Simulation summary

compound & symmetry & case & theory & remark & energy of substitution [eV] \\
\hline
NbIr & P4/mmm, #123 & zirconium substitutional on iridium (ZrIr), 1/16 substitution & DFT-HSE06 & - & 1.28 \\
TiVMo$_{2}$N$_{4}$ & P3m1, #156 & manganese substitutional on vanadium (Mn$_{\mathrm{V}}$), 1/4 substitution & r²SCAN+rVV10 & - & 1.73 \\
Hf$_{4}$Co$_{7}$Ge$_{6}$ & Im$\bar{3}$m, #229 & platinum substitutional on germanium (PtGe), 1/12 substitution & r²SCAN+SOC & - & 0.61 \\
Cu3Au-type VPt$_{3}$ & - & hafnium substitutional on vanadium (Hf$_{\mathrm{V}}$), 1/8 substitution & DFT-r2SCAN & - & -2.22 \\
Ba$_{2}$SrCa & Cm, #8 & hafnium substitutional on calcium (HfCa), 1/9 substitution & rev-vdW-DF2 & doubtful: it includes the strain energy of another functional's geometry & 2.80 \\
Y2Co4GaGe3 & C222 & Sn substituting for Ge (4-fold site), 1 in 9 & DFT-r2SCAN & - & 0.73 \\
HgZn$_{4}$SSe$_{4}$ & R3m, #160 & arsenic substitutional on selenium (AsSe) (site 1 of 4), 1/12 substitution & DFT (LDA) & doubtful: it includes the strain energy of another functional's geometry & 1.79 \\
Na$_{2}$TlAs & P2$_{1}$/m, #11 & lead substitutional on sodium (PbNa) (next to 4 As, 5 Na and 3 Tl), 1/24 substitution & r²SCAN+rVV10 & - & 1.28 \\
2H-germanium & - & gold at a substitutional site (AuGe), 1/48 substitution & DFT-r2SCAN & - & 1.22 \\
SnSi$_{9}$ & I$\bar{4}$, #82 & aluminum substitutional on tin (AlSn), 1/4 substitution & MACE-MPA-0 (machine-learned potential) & - & 0.02 \\
Mg$_{6}$ZrO$_{8}$ & Fm$\bar{3}$m, #225 & selenium substitutional on oxygen (SeO) (5-fold site), 1/32 substitution & MACE-MPA-0+D3(BJ) (machine-learned potential) & - & 5.24 \\
double perovskite MgLa$_{2}$GeO$_{6}$ & - & hydrogen substitutional on oxygen (HO), 1/18 substitution & DFT-PBEsol & - & 5.67 \\
TaW3 & P4/mmm & Mo substituting for W (next to 8 W), 1 in 24 & r²SCAN+D3(BJ)+SOC & doubtful: it includes the strain energy of another functional's geometry & 0.06 \\
Pd3Ag5 & Cmmm & In substituting for Ag (site 2 of 3), 1 in 20 & PET-OMAD-S (machine-learned potential) & - & -1.41 \\
anticotunnite lithia & - & nickel substitutional on lithium (NiLi) (3-fold site), 1/32 substitution & DFT-PBEsol & - & 3.81 \\
Cu$_{2}$Al$_{3}$ & P$\bar{3}$m1, #164 & germanium substitutional on copper (GeCu), 1/12 substitution & WC & doubtful: it includes the strain energy of another functional's geometry & 1.68 \\